Calculated properties

We ran r2SCAN+rVV10 on the reaction H* + H* → H2(g) (recombinative desorption) at neighbouring atoms of two dimers in one row (Si-H and Si-H) on strained Si0.75Ge0.25(001)-(2×1):H, lattice-matched in plane to Si (strain −1.0%) (2.36 nm² supercell) (remark: not checked against measurements; one random arrangement of the alloy) and found that its reaction energy (to the separated products) is 2.34 eV, its reaction energy (to the adsorbed products, before desorption) is 2.30 eV and its desorption energy of the gaseous product is 0.04 eV. When gaseous GeF(NH2)⁻ (doublet, anion of: amidofluorogermanium) is calculated with ωB97X-D3(BJ), the Hirshfeld charge on the Ge atom is -0.28 e, the Hirshfeld charge on the F atom is -0.40 e, the Hirshfeld charge on the amido ligand is -0.32 e, the Hirshfeld spin population on the Ge atom is 0.88, the Hirshfeld spin population on the F atom is 0.05 and the Hirshfeld spin population on the amido ligand is 0.07. We ran r2SCAN meta-GGA on a Zn atom (neighbours O at 1.91, 1.91 and 2.05 Å; nearest metal Zn at 2.87 Å; 1.92 Å from the defect) with the most spin in its sphere at an O vacancy (charge +1; the missing O was bonded to 1 In and 2 Zn; nearest metals Zn at 1.9 Å, Zn at 1.9 Å, In at 2.3 Å, Zn at 2.8 Å and Zn at 3.1 Å) in amorphous In-Ga-Zn oxide (In:Ga:Zn = 5:1:6) (remark: not checked against measurements; a learned potential made the glass; it may ionize in a larger cell; the isotropic part lacks core polarization; this form is never the stable one in HSE06) and found that its isotropic ⁶⁷Zn hyperfine coupling is 156 MHz, its principal ⁶⁷Zn hyperfine value (smallest in size) is 146 MHz, its principal ⁶⁷Zn hyperfine value (middle in size) is 151 MHz and its principal ⁶⁷Zn hyperfine value (largest in size) is 171 MHz. When the reaction of HfI4 with Si2H6 to form Hf(SiH3)I3 and SiH3I in the gas phase is calculated with r2SCAN-D4//ωB97X-D3(BJ) (remark: not checked against measurements), the reaction enthalpy at 298 K is 114.9 kJ/mol. When the reaction SiBrCl* → SiBr* + Cl* on Si-terminated C54-TiSi2(111) is calculated with rev-vdW-DF2 (remark: this method missed its lab check; the saddle has no imaginary mode on a rigid slab; the surface itself rearranges), the activation barrier from the adsorbed reactant is 0.49 eV. We ran r2SCAN meta-GGA on an O atom (bonded to 1 Ga and 2 Zn at 1.83 to 2.04 Å) in amorphous In-Ga-Zn-O (In:Ga:Zn = 4:2:3) (melt-quench model no. 5, without defects) (remark: such values missed their lab check; a learned potential made the glass) and found that its quadrupole coupling C_Q of ¹⁷O is -4.31 MHz and its field-gradient asymmetry η is 0.84. We ran ωB97M-V//ωB97X-D3(BJ) on the gas-phase dissociative electron attachment e⁻ + Ru(EtCp)Me(CO) → Ru(EtCp)(CO) + CH3⁻ (remark: not checked against measurements) and found that its thermochemical threshold energy at 0 K is 2.47 eV. We ran ωB97M-V//PBE0-D3(BJ) on the gas-phase reaction Se(NEt2)2 → SeH(NEt2) + EtN=CHMe (remark: not checked against measurements; unsure, as CCSD(T) disagrees) and found that its activation enthalpy at 298 K (one step) is 221.0 kJ/mol, its Gibbs energy of activation at 298 K and 1 bar (one step) is 218 kJ/mol, its Gibbs energy of activation at 500 K and 1 bar (one step) is 218 kJ/mol and its Gibbs energy of activation at 700 K and 1 bar (one step) is 217 kJ/mol. We ran r2SCAN+rVV10 on the band of the O-H stretch of hydrogen-bonded OH2 bonded to Hf (3 modes per cell) on hydroxylated m-HfO2(-111) surface (coverages in nm⁻²: terminal OH 2.3, bridging OH 2.3, H2O 2.3) (1.3 nm² surface cell) (remark: such values missed their lab check in r2SCAN+rVV10; rough for a hydrogen-bonded group) and found that its anharmonic wavenumber (Morse estimate) is 2534 cm-1. When Ru5Si3 [#55] (geometry optimized at the r²SCAN level, axis convention c < a < b) is calculated with HSE06 hybrid DFT, the ballistic conductance per area (across the (001) plane) is 0.560 ×10¹⁵ S/m², the ballistic conductance per area (across the (100) plane) is 0.352 ×10¹⁵ S/m², the ballistic conductance per area (across the (010) plane) is 0.292 ×10¹⁵ S/m², the ballistic conductance per area (across the (110) plane) is 0.333 ×10¹⁵ S/m², the ballistic conductance per area (across the (101) plane) is 0.508 ×10¹⁵ S/m² and the ballistic conductance per area (across the (011) plane) is 0.534 ×10¹⁵ S/m². We ran r2SCAN meta-GGA on N on As's site in cubic BAs [F-43m] (neutral) and found that its displacement of N from the lattice site is 0.00 Å. We ran rev-vdW-DF2 on the band of the symmetric Mo-O stretch of O bonded to Mo (one mode per cell) at the reacting site after the step N-H* + MoO2Cl2 → N-MoO2Cl* + HCl on Si(100)-(2×1) surface made up of H–Si–Si–NH2 dimers with all NH2 groups on one side of the row (1.2 nm² surface cell) (remark: the product may have lower forms) and found that its mean length of the stretching bonds is 1.706 Å.